First-principles data

* Cu2CaO2 (I41/amd), N at the O position (N_O), 25% N: PBEsol+U total spin magnetic moment of the cell 0.991 μB, maximum atom-resolved spin moment 0.206 μB